Computed values

KBiS<sub>2</sub>(10-14) (R-3m) deposited on MoTe<sub>2</sub>(0001) (P6<sub>3</sub>/mmc)
functional: r²SCAN+rVV10
W<sub>sep</sub>: 0.330 J/m^2
minimum atom–atom distance between film and substrate: 3.61 angstrom
interface dipole potential: -0.316 eV

BAs(110) (F-43m) deposited on CdSe(110) (F-43m)
functional: r²SCAN+rVV10
W<sub>sep</sub>: 0.759 J/m^2
minimum atom–atom distance between film and substrate: 2.08 angstrom
interface dipole potential: 0.500 eV

single-layer ZrNCl/Ir(111)
functional: r²SCAN+rVV10 with HSE06 band edges
remark: this method failed a lab check: a barrier's change between two contacts, against spectra
n-type SBH: 0.534 eV
p-type SBH: 2.35 eV

B<sub>13</sub>C<sub>2</sub>(0001) (R-3m) deposited on TaO<sub>2</sub>(100) (P4<sub>2</sub>/mnm)
functional: r²SCAN+rVV10
W<sub>sep</sub>: 3.30 J/m^2
minimum atom–atom distance between film and substrate: 1.43 angstrom
contact potential difference Φ(film) − Φ(substrate): 0.921 eV

ScO2 (space group C2/m)
functional: r2SCAN
magnetic moment: 0.00 μB/atom

AgCl(100) (Fm-3m)/Si(100) (Fd-3m)
functional: r²SCAN+rVV10 with HSE06 band edges
hole barrier from the film into the substrate: -0.477 eV
electron barrier from the substrate into the film: 0.766 eV

Pt(111) (Fm-3m) deposited on B<sub>13</sub>C<sub>2</sub>(0001) (R-3m)
functional: r²SCAN+rVV10
W<sub>sep</sub>: 5.02 J/m^2
minimum atom–atom distance between film and substrate: 2.08 angstrom
contact potential difference Φ(film) − Φ(substrate): 0.518 eV

R-3m NaLuS2(0001) on Fm-3m CaF2(111)
functional: r²SCAN+rVV10
W<sub>sep</sub>: 0.455 J/m^2
minimum atom–atom distance between film and substrate: 2.39 angstrom
interface dipole potential: -1.05 eV

TiN(001) on LiF(001) (rock salt structure)
functional: r²SCAN+rVV10
film–substrate separation: 2.22 angstrom

GaSb/Hg<sub>0.3125</sub>Zn<sub>0.125</sub>Cd<sub>0.375</sub>Mg<sub>0.1875</sub>Se heterostructure on a (110) GaSb substrate
functional: HSE06 + spin-orbit coupling
remark: this method failed a lab check: barrier for electrons
electron barrier from the first layer into the second layer: -0.780 eV

Ac(111) (Fm-3m)/RbLuSe<sub>2</sub>(11-20) (R-3m) stack, lattice match 2
functional: r²SCAN+rVV10 with HSE06 band edges
remark: this method failed a lab check: a barrier's change between two metals on one substrate
n-type SBH: 0.296 eV
p-type SBH: 2.36 eV

Mg<sub>2</sub>AsN<sub>3</sub> (space group Cmc2<sub>1</sub>)
functional: r2SCAN
calculated band-gap energy: 3.26 eV